r2SCAN-L predicts that CaCrRh2 (space group P4/mmm) has an average volume per atom of 16.6 Å^3/atom.